{"compound": "orthorhombic TaTiW₂", "space_group": "Pmma", "system": "superlattice, 2/2 stacking", "method": "PET-MAD-S 1.6 (machine-learned potential)", "G_Hill [GPa]": 41.18, "E_Hill [GPa]": 115.4, "Voigt-Reuss-Hill Poisson ratio ν_VRH": 0.401, "vL (polycrystal) [km s⁻¹]": 4.064, "vt (polycrystal) [km s⁻¹]": 1.655, "ΘD (elastic) [K]": 219.3}